DFT results

formula  symmetry  case  method  DOS within ~0.4 eV of EF [states/eV per atom]
MoAl5  P6322  Mn substituting for Mo, 12.5% Mn  DFT-r2SCAN  0.208